LiEuH3 (Pm-3m), low: 30, high: 60, field: 5
functional: r2SCAN+U
temperature of maximum entropy change: 62 K